DFT results

Calculations on Mn12Ge2SnSi [Fm-3, cubic] with r2SCAN+rVV10 yield a formation energy of -0.1 eV per atom. With DFT (PBEsol), we obtain for a neutral W-on-Sn antisite (site 2 of 2) in WPd12Sn3 [P4/mmm, tetragonal] (cell size N_atoms = 32) a density of states within about 0.4 eV of the Fermi level of 0.678 states/eV per atom.